Relaxed structures from a DFT study of a Si dangling bond (backed by two N and one O) near the interface of Si4O5N2 on Si(001)

They can include metastable forms and reference structures, such as a clean host or a free molecule. Learned potentials proposed many of the starting structures, and made any amorphous part.

A reaction's end (H7N22O54SSi154, net moment 1 μB), relaxed in r2SCAN:
238
Lattice="11.5491 0 0 0 11.5491 0 -0.5436 -0.5228 28.8671" pbc="T T T"
O 10.92 7.298 0.164
O 0.408 11.347 0.279
O 3.312 11.322 0.307
Si 10.315 11.42 0.501
Si 9.305 3.842 0.565
O 5.166 6.026 0.577
Si 4.58 7.534 0.645
Si 4.952 11.258 0.63
Si 2.204 3.559 0.651
Si 5.204 3.288 0.825
Si 9.477 7.449 1.014
Si 2.281 7.583 1.01
Si 1.854 11.349 1.11
Si 9.566 1.788 1.804
O 5.573 8.078 1.813
Si 5.481 5.24 2.03
Si 1.796 5.522 2.016
Si 9.556 9.584 1.959
Si 5.492 1.461 2.13
Si 1.842 1.825 2.221
Si 9.383 5.511 2.226
Si 5.543 9.664 2.282
Si 1.823 9.421 2.369
Si 7.59 1.72 3.255
Si 11.359 1.856 3.403
Si 7.394 5.603 3.413
Si 11.408 5.556 3.423
Si 7.622 9.651 3.388
Si 3.655 5.558 3.496
Si 11.345 9.451 3.508
Si 3.7 1.724 3.622
Si 3.695 9.561 3.729
Si 7.495 3.647 4.731
Si 7.503 7.607 4.704
Si 7.587 -0.066 4.814
Si 11.357 7.495 4.809
Si 11.367 11.444 4.777
Si 3.701 3.685 4.908
Si 11.379 3.699 4.853
Si 3.7 7.509 4.869
Si 3.647 11.444 5.041
Si 9.41 7.528 6.135
Si 9.481 -0.11 6.187
Si 1.747 3.681 6.228
Si 5.644 3.671 6.212
Si 9.414 3.697 6.156
Si 1.737 7.53 6.182
Si 5.642 7.552 6.18
Si 1.672 11.429 6.245
Si 5.66 11.423 6.216
Si 5.645 5.622 7.547
Si 9.421 5.624 7.534
Si 1.71 9.47 7.529
Si 5.617 9.479 7.545
Si 9.445 9.475 7.503
Si 1.725 1.777 7.6
Si 5.624 1.764 7.587
Si 9.454 1.79 7.561
Si 1.743 5.624 7.57
Si 3.677 1.75 8.914
Si 7.536 1.756 8.935
Si 11.365 1.776 8.947
Si 3.695 5.629 8.912
Si 7.532 5.626 8.942
Si 11.354 5.626 8.921
Si 3.649 9.491 8.868
Si 7.539 9.487 8.903
Si 11.357 9.483 8.898
Si -0.178 -0.16 10.305
Si 3.655 -0.171 10.279
Si 7.522 -0.164 10.314
Si -0.172 3.689 10.288
Si 3.678 3.672 10.257
Si 7.52 3.677 10.27
Si -0.175 7.583 10.266
Si 3.656 7.59 10.252
Si 7.53 7.579 10.273
Si 9.438 3.635 11.607
Si 1.767 3.651 11.635
Si 5.593 3.679 11.619
Si 1.745 7.557 11.646
Si 9.461 7.605 11.62
Si 5.582 7.657 11.599
Si 1.758 -0.171 11.68
Si 5.561 -0.162 11.653
Si 9.454 -0.155 11.675
Si 9.487 5.606 12.827
Si 5.532 5.689 12.834
Si 5.554 1.755 13.01
Si 1.746 5.587 12.956
Si 1.74 1.748 13.062
Si 9.438 1.756 13.055
Si 1.795 9.46 13.067
Si 5.609 9.522 13.1
Si 9.446 9.494 13.066
Si 7.516 5.755 14.018
Si -0.219 5.438 14.254
Si 3.69 5.67 14.302
Si -0.194 1.7 14.447
Si 7.47 1.72 14.38
Si 3.672 1.808 14.439
Si -0.157 9.417 14.397
Si 3.701 9.464 14.515
Si 7.551 9.628 14.503
Si 7.322 3.854 15.287
Si -0.136 7.366 15.533
Si 7.53 7.54 15.544
Si 3.599 3.804 15.745
Si -0.205 -0.249 15.821
Si 3.727 -0.107 15.821
Si -0.265 3.609 15.835
Si 3.707 7.482 15.856
Si 7.61 -0.024 16.054
Si 9.066 3.848 16.738
Si 5.609 4.45 16.783
Si 9.465 7.085 16.759
Si 5.77 6.799 16.864
Si 1.672 6.875 16.925
Si 1.734 0.175 17.023
H 1.712 1.673 17.064
Si 1.693 4.377 17.06
Si 5.573 -0.048 17.311
N 9.284 5.422 17.408
Si 9.655 -0.051 17.483
O 8.288 2.773 17.799
O 1.361 7.848 18.239
O 5.371 10.118 18.256
N 5.635 1.35 18.434
O 6.023 3.98 18.373
O 6.348 7.032 18.434
N 9.709 7.624 18.435
O 10.219 1.103 18.549
O 9.414 10.235 18.501
Si 6.884 2.603 18.606
O 1.981 3.726 18.562
Si 9.723 5.983 18.928
Si 1.829 -0.054 19.353
Si 9.377 8.935 19.448
O 11.15 5.448 19.461
N 3.545 -0.112 19.64
O 3.416 8.643 19.61
Si 4.417 9.941 19.576
Si 1.788 8.377 19.692
Si 4.529 1.315 19.796
Si 7.25 7.037 19.751
H 5.401 5.187 19.888
Si 10.854 1.323 20.04
N 1.034 1.489 19.959
Si 1.913 3.037 20.028
O 7.368 2.341 20.125
N 8.495 5.877 20.116
N 7.777 8.625 20.087
N 1.172 9.988 20.06
N 3.483 2.533 20.573
H 4.554 6.851 20.59
O 1.37 7.095 20.694
O 7.53 -0.306 20.791
Si 0.45 5.699 20.828
O 10.36 9.027 20.784
O 5.394 9.656 20.848
O 10.594 -0.002 20.927
O 10.131 2.509 20.892
O 1.326 4.294 20.988
S 5.533 5.999 20.978
Si 6.996 9.751 21.106
Si 7.031 1.187 21.236
Si -0.107 10.201 21.195
N 5.352 1.143 21.354
Si 9.018 5.651 21.75
N 10.744 5.881 22.029
H 2.871 0.54 22.091
Si 3.866 1.613 22.082
O 8.604 4.164 22.228
Si 9.243 2.676 22.264
O 7.991 1.648 22.452
O 8.058 6.733 22.498
O 7.34 9.317 22.639
O 0.545 10.379 22.676
Si 7.257 7.857 23.345
O 5.657 7.492 23.358
O 3.952 2.056 23.646
O 10.168 2.463 23.559
Si 10.964 6.177 23.723
H 1.149 4.639 23.786
O 10.813 7.759 24.072
Si 1.014 10.908 24.168
N 0.86 5.463 24.3
O 3.241 8.114 24.323
O 2.523 -0.055 24.367
H 7.115 4.34 24.364
O 9.624 5.555 24.42
O 0.062 0.579 24.615
Si 4.718 7.54 24.693
Si 3.59 1.05 24.923
Si 10.49 1.688 24.942
N 7.851 7.758 24.932
N 0.884 9.502 25.126
N 7.112 4.963 25.158
O 4.618 6.042 25.341
Si 8.388 6.087 25.331
O 4.924 0.278 25.416
Si 10.914 8.771 25.35
O 9.796 9.931 25.422
Si 2.206 8.52 25.534
O 9.214 0.937 25.595
N 5.391 8.633 25.826
O 11.007 2.813 25.964
Si 1.355 5.557 25.961
N 7.281 10.565 26.022
O 3.035 1.964 26.132
Si 7.07 8.846 26.052
Si 5.736 5.153 26.159
O 1.812 7.089 26.184
Si 8.909 11.031 26.245
O 2.488 4.482 26.378
O 2.971 9.396 26.641
Si 5.938 -0.07 26.658
O 10.886 7.925 26.719
N 5.103 3.684 26.784
N 8.883 6.159 26.945
Si 3.408 3.3 27.017
N 0.013 5.267 27.005
Si 4.459 9.114 27.18
O 6.497 1.314 27.289
Si -0.385 3.626 27.351
O 6.302 6.057 27.392
Si 10.47 6.521 27.433
O 7.473 8.388 27.559
O 9.238 11.021 27.83
Si 6.086 2.765 27.928
N 5.109 10.548 27.88
Si 7.636 6.798 27.958
O 0.743 2.838 28.18
O 4.368 7.884 28.202
O 9.9 3.599 28.317
O 7.446 3.462 28.456
H 1.224 7.304 28.518
N 3.2 2.996 28.724

A reaction's end (H7N22O54SSi154, net moment 1 μB), relaxed in r2SCAN:
238
Lattice="11.5491 0 0 0 11.5491 0 -0.5436 -0.5228 28.8671" pbc="T T T"
O 10.942 7.3 0.186
O 0.409 11.345 0.3
O 3.319 11.322 0.321
Si 10.315 11.415 0.503
Si 2.221 3.546 0.635
Si 9.326 3.842 0.573
O 5.155 6.019 0.587
Si 4.961 11.251 0.629
Si 4.578 7.53 0.653
Si 5.228 3.277 0.826
Si 9.491 7.445 1.018
Si 2.279 7.585 1.009
Si 1.86 11.346 1.117
Si 9.568 1.786 1.809
O 5.552 8.063 1.847
Si 5.479 5.234 2.033
Si 1.798 5.517 2.003
Si 9.556 9.58 1.96
Si 5.494 1.453 2.138
Si 1.844 1.825 2.221
Si 9.385 5.511 2.233
Si 5.535 9.657 2.287
Si 1.822 9.417 2.373
Si 7.588 1.718 3.259
Si 11.359 1.858 3.402
Si 7.39 5.606 3.41
Si 11.412 5.554 3.42
Si 7.615 9.649 3.383
Si 3.647 5.556 3.494
Si 11.341 9.454 3.508
Si 3.698 1.724 3.624
Si 3.687 9.563 3.737
Si 7.486 3.65 4.722
Si 7.489 7.609 4.698
Si 7.572 -0.069 4.808
Si 11.373 3.701 4.85
Si 11.35 7.495 4.803
Si 11.357 11.447 4.772
Si 3.688 3.685 4.907
Si 3.688 7.508 4.867
Si 3.63 11.447 5.044
Si 9.401 3.701 6.144
Si 9.397 7.529 6.124
Si 1.654 -0.112 6.245
Si 9.465 -0.111 6.174
Si 1.734 3.682 6.228
Si 5.632 3.672 6.204
Si 1.723 7.534 6.18
Si 5.629 7.553 6.176
Si 5.646 11.426 6.211
Si 9.426 1.791 7.54
Si 5.63 5.624 7.543
Si 9.398 5.627 7.525
Si 1.687 9.478 7.526
Si 5.599 9.481 7.54
Si 9.424 9.478 7.494
Si 1.699 1.782 7.603
Si 5.605 1.767 7.58
Si 1.724 5.627 7.568
Si 3.657 1.755 8.904
Si 7.517 1.76 8.924
Si 11.323 1.78 8.927
Si 3.675 5.63 8.903
Si 7.514 5.628 8.938
Si 11.328 5.629 8.911
Si 3.628 9.501 8.857
Si 7.519 9.492 8.896
Si 11.329 9.489 8.89
Si 3.651 3.674 10.248
Si 3.63 7.598 10.233
Si 3.632 -0.161 10.269
Si 7.497 -0.154 10.303
Si 11.327 -0.148 10.287
Si 7.497 3.678 10.261
Si 11.323 3.686 10.268
Si 7.508 7.584 10.264
Si 11.339 7.588 10.252
Si 1.717 -0.156 11.645
Si 5.54 -0.144 11.646
Si 1.715 3.628 11.596
Si 5.571 3.68 11.607
Si 9.401 3.652 11.618
Si 1.71 7.556 11.626
Si 9.433 7.61 11.62
Si 5.553 7.664 11.583
Si 9.418 -0.141 11.678
Si 9.434 5.625 12.847
Si 5.508 5.694 12.808
Si 1.674 5.558 12.895
Si 5.537 1.768 13.017
Si 1.736 9.481 13.022
Si 1.709 1.743 13.05
Si 9.405 1.772 13.063
Si 5.587 9.533 13.077
Si 9.413 9.502 13.062
Si 7.462 5.81 14.042
Si -0.254 5.439 14.246
Si 3.621 5.607 14.197
Si -0.216 1.691 14.442
Si 3.641 1.802 14.433
Si 7.443 1.77 14.402
Si -0.189 9.42 14.388
Si 3.65 9.501 14.438
Si 7.517 9.645 14.498
Si 7.285 3.919 15.316
Si -0.209 7.37 15.524
Si 3.475 7.455 15.583
Si 7.438 7.584 15.592
Si 3.558 3.813 15.726
Si -0.22 -0.256 15.825
Si 3.708 -0.117 15.818
Si -0.295 3.6 15.822
Si 7.597 -0.002 16.049
Si 9.057 3.88 16.749
Si 5.54 4.485 16.811
Si 9.418 7.095 16.803
Si 1.608 6.879 16.909
Si 1.722 0.161 17.029
H 1.705 1.66 17.032
Si 1.662 4.373 17.06
Si 5.838 6.817 17.127
Si 5.57 -0.061 17.312
N 9.386 5.423 17.422
Si 9.64 -0.067 17.503
O 8.281 2.771 17.762
H 4.742 7.591 17.759
O 1.404 7.843 18.229
O 5.383 10.115 18.248
O 5.981 3.919 18.338
O 6.965 6.678 18.33
N 5.639 1.331 18.415
N 9.805 7.642 18.432
O 10.228 1.095 18.541
O 1.981 3.714 18.543
O 9.366 10.225 18.504
Si 6.884 2.585 18.589
Si 9.812 6.003 18.956
Si 1.841 -0.058 19.367
O -0.295 5.464 19.456
Si 9.355 8.911 19.459
N 3.557 -0.104 19.622
O 3.411 8.693 19.582
Si 4.435 9.945 19.584
Si 1.815 8.38 19.694
Si 4.544 1.313 19.787
N 1.049 1.492 19.947
H 5.434 5.287 19.877
Si 7.273 6.899 19.888
Si 10.87 1.326 20.036
Si 1.941 3.038 20.025
O 7.409 2.29 20.084
N 7.772 8.564 20.087
N 1.17 9.991 20.062
N 8.66 5.872 20.187
N 3.504 2.526 20.561
O 1.396 7.12 20.707
O 7.561 -0.343 20.794
Si 0.517 5.704 20.845
O 10.348 9.04 20.792
O 10.607 0.009 20.928
O 10.152 2.518 20.881
S 5.512 6.197 20.869
O 5.406 9.703 20.857
O 1.386 4.292 20.994
Si 7.012 9.707 21.099
Si 7.065 1.155 21.216
Si -0.11 10.202 21.199
N 5.383 1.145 21.334
Si 9.107 5.627 21.799
H 2.904 0.546 22.089
Si 3.904 1.617 22.071
N 10.835 5.849 22.073
Si 9.277 2.657 22.267
O 8.672 4.151 22.301
O 8.02 1.633 22.431
O 8.163 6.719 22.561
O 7.36 9.289 22.64
O 0.538 10.39 22.689
O 5.716 7.466 23.411
Si 7.306 7.833 23.355
O 10.221 2.395 23.542
O 3.993 2.046 23.644
H 1.327 4.736 23.774
Si 11.031 6.162 23.754
O 10.855 7.748 24.091
Si 1.039 10.899 24.177
H 7.111 4.415 24.325
N 0.925 5.465 24.348
O 2.553 -0.064 24.362
O 3.274 8.094 24.351
O 9.701 5.544 24.478
O 0.106 0.564 24.684
Si 4.755 7.519 24.708
Si 3.619 1.042 24.913
Si 10.517 1.671 24.95
N 7.904 7.756 24.954
N 0.92 9.491 25.138
N 7.157 4.958 25.177
Si 8.436 6.085 25.341
O 4.947 0.271 25.43
O 4.644 6.026 25.374
Si 10.947 8.762 25.361
O 9.831 9.925 25.44
O 9.233 0.927 25.601
Si 2.241 8.513 25.553
N 5.422 8.614 25.85
O 10.991 2.821 25.971
Si 1.401 5.563 26.001
N 7.305 10.552 26.033
O 3.064 1.963 26.124
Si 7.102 8.831 26.061
Si 5.775 5.144 26.171
O 1.856 7.095 26.243
Si 8.931 11.022 26.244
O 2.528 4.486 26.425
Si 5.964 -0.081 26.663
O 10.913 7.924 26.74
O 3.003 9.401 26.656
N 5.138 3.671 26.796
Si 3.444 3.286 27.018
N 0.048 5.268 27.033
N 8.911 6.147 26.968
Si 4.489 9.106 27.188
O 6.527 1.296 27.308
Si -0.365 3.626 27.352
O 6.328 6.034 27.426
Si 10.497 6.52 27.449
O 7.495 8.38 27.578
O 9.248 11.022 27.838
Si 6.118 2.752 27.929
N 5.133 10.543 27.896
Si 7.659 6.79 27.964
O 0.766 2.819 28.166
O 4.392 7.89 28.23
O 9.946 3.605 28.36
O 7.476 3.45 28.459
H 1.223 7.321 28.522
N 3.224 2.973 28.729

A reaction's end (H7N22O54SSi154, net moment 1 μB), relaxed in r2SCAN:
238
Lattice="11.5491 0 0 0 11.5491 0 -0.5436 -0.5228 28.8671" pbc="T T T"
O 10.912 7.295 0.157
O 3.31 11.328 0.325
O 0.402 11.353 0.3
Si 10.307 11.42 0.5
Si 9.303 3.847 0.563
O 5.155 6.03 0.59
Si 4.952 11.259 0.627
Si 2.201 3.562 0.651
Si 4.576 7.54 0.652
Si 5.2 3.288 0.821
Si 9.469 7.45 1
Si 2.276 7.591 1.011
Si 1.851 11.355 1.121
Si 9.565 1.793 1.808
O 5.555 8.075 1.841
Si 5.475 5.239 2.035
Si 1.796 5.529 2.019
Si 9.556 9.581 1.959
Si 5.489 1.464 2.134
Si 1.841 1.831 2.23
Si 9.382 5.518 2.225
Si 5.537 9.667 2.288
Si 1.821 9.425 2.377
Si 7.588 1.723 3.261
Si 11.356 1.861 3.409
Si 7.394 5.605 3.415
Si 11.406 5.56 3.425
Si 7.62 9.653 3.389
Si 3.651 5.562 3.504
Si 11.341 9.456 3.512
Si 3.7 1.727 3.629
Si 3.691 9.568 3.739
Si 7.498 3.65 4.734
Si 7.5 7.61 4.703
Si 7.585 -0.065 4.817
Si 11.357 7.499 4.811
Si 11.364 11.449 4.781
Si 3.7 3.688 4.915
Si 11.379 3.704 4.858
Si 3.699 7.514 4.873
Si 3.642 11.45 5.051
Si 9.408 7.532 6.136
Si 9.478 -0.105 6.192
Si 1.746 3.683 6.237
Si 5.645 3.672 6.215
Si 9.415 3.7 6.163
Si 1.736 7.534 6.186
Si 5.642 7.556 6.183
Si 5.659 11.427 6.22
Si 1.667 -0.112 6.254
Si 9.419 5.629 7.54
Si 1.708 9.475 7.535
Si 9.444 9.479 7.509
Si 1.723 1.782 7.615
Si 5.626 1.767 7.593
Si 9.455 1.793 7.572
Si 1.745 5.628 7.578
Si 5.649 5.627 7.551
Si 5.618 9.482 7.55
Si 3.681 1.753 8.922
Si 7.536 1.76 8.945
Si 3.699 5.633 8.914
Si 7.533 5.63 8.949
Si 11.354 5.631 8.926
Si 3.649 9.496 8.87
Si 7.538 9.489 8.909
Si 11.356 9.485 8.905
Si 11.363 1.78 8.963
Si -0.177 -0.162 10.315
Si 3.66 -0.169 10.285
Si 7.523 -0.161 10.321
Si -0.177 3.698 10.299
Si 3.687 3.679 10.261
Si 7.521 3.683 10.277
Si -0.175 7.586 10.273
Si 3.661 7.596 10.253
Si 7.531 7.583 10.28
Si 9.433 3.648 11.623
Si 1.773 3.661 11.634
Si 5.598 3.686 11.633
Si 9.461 7.606 11.631
Si 5.583 7.659 11.611
Si 1.764 -0.172 11.688
Si 5.565 -0.163 11.665
Si 9.453 -0.157 11.687
Si 1.747 7.559 11.653
Si 9.471 5.618 12.852
Si 5.537 5.697 12.854
Si 5.564 1.757 13.019
Si 1.754 5.588 12.963
Si 1.748 1.757 13.056
Si 9.44 1.761 13.058
Si 1.804 9.46 13.081
Si 5.616 9.52 13.115
Si 9.445 9.49 13.08
Si 7.508 5.782 14.062
Si -0.216 5.438 14.248
Si 3.692 5.674 14.312
Si -0.182 1.713 14.435
Si 7.478 1.722 14.389
Si 3.674 1.81 14.438
Si -0.153 9.419 14.4
Si 3.712 9.453 14.531
Si 7.554 9.613 14.525
Si 7.32 3.858 15.293
Si -0.127 7.361 15.528
Si 7.518 7.546 15.628
Si 3.605 3.806 15.746
Si -0.179 -0.231 15.801
Si 3.737 -0.106 15.818
Si -0.272 3.612 15.834
Si 3.734 7.469 15.883
Si 7.624 -0.025 16.061
Si 9.058 3.854 16.755
Si 5.612 4.444 16.806
Si 9.491 7.075 16.782
Si 1.681 6.875 16.93
Si 1.75 0.165 17.027
Si 5.766 6.797 16.998
H 1.737 1.663 17.053
Si 1.693 4.367 17.061
Si 5.583 -0.064 17.312
N 9.28 5.42 17.422
Si 9.693 -0.043 17.47
O 8.294 2.751 17.784
O 1.373 7.836 18.236
O 5.354 10.084 18.204
O 6.016 3.926 18.347
N 5.656 1.314 18.44
N 9.802 7.621 18.415
O 9.537 10.219 18.446
O 10.233 1.118 18.533
O 1.967 3.698 18.546
Si 6.894 2.584 18.61
O 6.227 6.96 18.578
Si 9.699 6 18.956
Si 1.842 -0.078 19.363
Si 9.414 8.927 19.412
O 11.13 5.421 19.464
N 3.558 -0.135 19.62
O 3.421 8.637 19.585
Si 4.433 9.911 19.556
Si 1.809 8.355 19.696
Si 4.537 1.284 19.793
Si 7.114 7.075 19.949
Si 10.857 1.305 20.038
N 1.035 1.464 19.951
Si 1.904 3.013 20.018
N 7.816 8.69 19.974
O 7.384 2.339 20.124
N 8.49 5.933 20.138
N 1.189 9.971 20.064
N 3.47 2.494 20.548
O 1.37 7.073 20.684
O 7.557 -0.287 20.788
H 4.725 4.231 20.794
Si 0.443 5.68 20.82
O 10.384 9.003 20.769
O 5.426 9.7 20.813
O 10.596 -0.027 20.908
O 10.14 2.486 20.895
O 1.327 4.272 20.973
Si 7.036 9.748 21.049
Si 7.044 1.189 21.241
Si -0.101 10.18 21.189
N 5.361 1.155 21.351
S 5.342 5.069 21.651
Si 9.015 5.644 21.738
H 4.318 5.934 21.651
N 10.754 5.863 22.034
H 2.89 0.521 22.088
Si 3.874 1.607 22.079
O 8.633 4.154 22.232
Si 9.254 2.668 22.267
O 7.995 1.65 22.463
O 8.102 6.696 22.571
O 7.359 9.29 22.586
O 0.542 10.374 22.676
Si 7.246 7.843 23.31
O 5.648 7.487 23.364
O 3.94 2.046 23.647
O 10.186 2.445 23.557
Si 10.966 6.17 23.719
H 1.235 4.707 23.754
O 10.809 7.757 24.064
Si 1.013 10.895 24.167
H 7.032 4.451 24.29
N 0.869 5.471 24.308
O 3.233 8.11 24.337
O 2.523 -0.07 24.374
O 9.653 5.547 24.462
O 0.066 0.564 24.632
Si 4.716 7.539 24.69
Si 3.584 1.043 24.92
Si 10.497 1.678 24.942
N 7.842 7.768 24.918
N 0.881 9.492 25.132
N 7.108 4.967 25.156
Si 8.384 6.098 25.312
Si 10.908 8.763 25.341
O 4.92 0.279 25.424
O 4.607 6.048 25.361
O 9.794 9.928 25.428
Si 2.201 8.513 25.547
O 9.219 0.936 25.605
N 5.384 8.638 25.829
O 11.014 2.801 25.97
Si 1.353 5.558 25.964
Si 7.066 8.846 26.037
N 7.279 10.567 26.025
O 3.033 1.957 26.136
Si 5.734 5.159 26.157
O 1.815 7.086 26.214
Si 8.907 11.028 26.242
O 2.481 4.479 26.392
Si 5.938 -0.068 26.657
O 10.879 7.919 26.715
O 2.963 9.389 26.66
N 5.099 3.686 26.788
N 8.867 6.161 26.939
Si 3.407 3.296 27.011
N 0.008 5.265 27.008
Si 4.458 9.115 27.179
O 6.497 1.313 27.3
Si -0.39 3.625 27.346
O 6.292 6.044 27.411
Si 10.457 6.516 27.42
O 7.46 8.39 27.554
O 9.233 11.019 27.834
Si 6.083 2.768 27.922
Si 7.625 6.802 27.945
N 5.106 10.552 27.886
O 0.726 2.837 28.198
O 4.382 7.9 28.225
O 9.891 3.599 28.314
O 7.434 3.462 28.476
H 1.209 7.314 28.525
N 3.194 2.994 28.727

A reaction's end (H7N22O54SSi154, net moment 1 μB), relaxed in r2SCAN:
238
Lattice="11.5491 0 0 0 11.5491 0 -0.5436 -0.5228 28.8671" pbc="T T T"
O 10.922 7.296 0.164
O 0.405 11.348 0.303
O 3.314 11.324 0.331
Si 10.311 11.419 0.501
Si 2.203 3.557 0.648
Si 9.307 3.843 0.564
O 5.158 6.026 0.593
Si 4.957 11.257 0.635
Si 4.578 7.535 0.661
Si 5.203 3.285 0.821
Si 9.48 7.445 1.009
Si 2.277 7.585 1.014
Si 1.855 11.35 1.124
Si 9.568 1.79 1.809
O 5.558 8.069 1.849
Si 5.479 5.234 2.036
Si 1.798 5.522 2.019
Si 9.559 9.579 1.96
Si 5.493 1.463 2.136
Si 1.844 1.828 2.229
Si 9.388 5.511 2.228
Si 5.542 9.662 2.292
Si 1.824 9.42 2.378
Si 7.591 1.72 3.262
Si 11.359 1.858 3.409
Si 7.397 5.601 3.415
Si 11.411 5.554 3.427
Si 7.624 9.649 3.391
Si 3.655 5.557 3.502
Si 11.344 9.452 3.512
Si 3.702 1.725 3.628
Si 3.694 9.563 3.74
Si 7.502 3.647 4.733
Si 7.503 7.605 4.704
Si 7.588 -0.068 4.817
Si 11.359 7.495 4.81
Si 11.367 11.446 4.779
Si 3.703 3.685 4.913
Si 11.383 3.7 4.858
Si 3.702 7.509 4.872
Si 3.646 11.446 5.048
Si 9.411 7.527 6.135
Si 9.482 -0.109 6.19
Si 1.75 3.68 6.233
Si 5.647 3.669 6.214
Si 9.419 3.697 6.161
Si 1.739 7.529 6.183
Si 5.644 7.551 6.183
Si 1.671 11.432 6.248
Si 5.661 11.423 6.218
Si 9.422 5.625 7.54
Si 1.712 9.472 7.529
Si 5.62 9.478 7.548
Si 9.447 9.475 7.506
Si 1.729 1.777 7.605
Si 5.628 1.763 7.591
Si 9.458 1.789 7.568
Si 1.747 5.624 7.575
Si 5.651 5.621 7.552
Si 3.68 1.749 8.917
Si 7.539 1.756 8.94
Si 3.698 5.628 8.915
Si 7.536 5.625 8.948
Si 11.358 5.626 8.923
Si 3.65 9.492 8.866
Si 7.541 9.486 8.905
Si 11.362 9.482 8.897
Si 11.371 1.775 8.95
Si 3.66 7.593 10.249
Si -0.17 -0.164 10.303
Si 3.659 -0.171 10.279
Si 7.526 -0.163 10.316
Si -0.168 3.687 10.288
Si 3.682 3.67 10.259
Si 7.524 3.676 10.275
Si -0.17 7.584 10.266
Si 7.534 7.579 10.276
Si 9.445 3.631 11.608
Si 1.77 3.65 11.641
Si 5.595 3.678 11.624
Si 9.467 7.604 11.621
Si 5.583 7.658 11.603
Si 1.764 -0.175 11.684
Si 5.565 -0.162 11.656
Si 9.462 -0.158 11.672
Si 1.748 7.557 11.652
Si 9.498 5.603 12.82
Si 5.535 5.69 12.837
Si 5.56 1.754 13.016
Si 1.755 5.585 12.961
Si 1.74 1.744 13.066
Si 9.446 1.751 13.053
Si 1.801 9.46 13.078
Si 5.612 9.523 13.103
Si 9.455 9.495 13.064
Si 7.53 5.757 14.003
Si -0.213 5.435 14.25
Si 3.695 5.672 14.306
Si 7.481 1.717 14.377
Si 3.671 1.802 14.439
Si -0.154 9.415 14.4
Si -0.192 1.69 14.454
Si 3.71 9.459 14.524
Si 7.558 9.632 14.494
Si 7.341 3.856 15.27
Si -0.133 7.361 15.532
Si 7.547 7.54 15.524
Si 3.605 3.802 15.74
Si -0.205 -0.26 15.834
Si 3.725 -0.109 15.826
Si -0.263 3.607 15.834
Si 3.727 7.476 15.871
Si 7.609 -0.02 16.057
Si 9.072 3.861 16.745
Si 5.624 4.439 16.768
Si 9.471 7.09 16.775
Si 5.804 6.793 16.87
Si 1.678 6.88 16.932
Si 1.734 0.167 17.034
H 1.715 1.666 17.037
Si 1.7 4.373 17.065
Si 5.571 -0.046 17.322
N 9.295 5.431 17.408
Si 9.643 -0.068 17.504
O 8.301 2.759 17.769
O 1.353 7.84 18.235
O 5.369 10.119 18.245
O 6.046 3.959 18.327
N 5.637 1.351 18.426
O 6.47 6.999 18.362
N 9.737 7.643 18.421
O 10.227 1.091 18.545
O 9.353 10.23 18.507
Si 6.9 2.594 18.598
O 1.977 3.711 18.551
Si 9.711 6.008 18.943
Si 1.829 -0.052 19.371
O 11.149 5.46 19.45
O 3.392 8.687 19.549
Si 9.32 8.916 19.457
N 3.546 -0.096 19.625
Si 4.414 9.948 19.575
Si 1.79 8.381 19.69
Si 4.53 1.326 19.796
Si 7.122 6.974 19.842
H 5.316 5.301 19.926
Si 10.855 1.325 20.045
N 1.034 1.492 19.955
Si 1.916 3.043 20.032
O 7.407 2.307 20.097
N 8.503 5.899 20.122
N 7.736 8.589 20.093
N 1.156 9.992 20.059
N 3.483 2.541 20.566
O 1.349 7.113 20.689
O 7.533 -0.321 20.797
Si 0.445 5.709 20.82
O 10.326 9.036 20.779
O 10.589 0.005 20.932
O 10.137 2.516 20.887
O 5.375 9.706 20.855
O 1.322 4.301 20.975
S 5.449 6.165 20.952
Si 6.98 9.735 21.105
Si 7.046 1.178 21.229
Si -0.129 10.195 21.192
N 5.365 1.162 21.341
Si 9.011 5.653 21.741
N 10.748 5.878 22.029
H 2.895 0.57 22.092
Si 3.891 1.646 22.083
O 8.625 4.167 22.245
Si 9.248 2.68 22.262
H 5.607 4.332 22.265
O 8.004 1.643 22.443
O 8.1 6.739 22.54
O 7.328 9.317 22.646
O 0.527 10.369 22.678
O 5.677 7.492 23.409
Si 7.268 7.857 23.353
O 10.18 2.45 23.553
O 3.964 2.055 23.661
H 1.259 4.739 23.736
Si 10.966 6.177 23.717
O 10.809 7.764 24.064
Si 1.012 10.897 24.163
H 7.023 4.47 24.285
N 0.865 5.475 24.308
O 3.243 8.116 24.349
O 2.523 -0.063 24.366
O 9.649 5.555 24.456
O 0.064 0.567 24.627
Si 4.721 7.538 24.709
Si 3.59 1.042 24.919
Si 10.494 1.681 24.936
N 7.87 7.769 24.948
N 0.886 9.496 25.135
N 7.111 4.97 25.162
Si 8.392 6.092 25.33
Si 10.912 8.766 25.343
O 4.919 0.268 25.429
O 4.606 6.046 25.375
O 9.801 9.933 25.432
O 9.215 0.938 25.6
Si 2.206 8.517 25.553
N 5.393 8.63 25.852
O 11.008 2.802 25.969
Si 1.356 5.559 25.963
N 7.284 10.563 26.038
O 3.038 1.953 26.138
Si 7.075 8.842 26.062
Si 5.737 5.158 26.165
O 1.818 7.087 26.217
Si 8.911 11.032 26.244
O 2.483 4.476 26.389
Si 5.94 -0.072 26.662
O 10.879 7.917 26.715
O 2.966 9.391 26.669
N 5.103 3.685 26.792
Si 3.409 3.294 27.01
N 0.014 5.263 27.009
N 8.874 6.147 26.955
Si 4.46 9.115 27.192
O 6.498 1.31 27.3
Si -0.386 3.622 27.344
O 6.298 6.041 27.422
Si 10.465 6.514 27.427
O 7.472 8.384 27.576
O 9.241 11.027 27.836
Si 6.086 2.765 27.924
N 5.11 10.552 27.895
Si 7.633 6.793 27.96
O 0.732 2.833 28.192
O 4.379 7.9 28.237
O 9.9 3.596 28.321
O 7.44 3.458 28.475
H 1.218 7.309 28.525
N 3.198 2.992 28.727
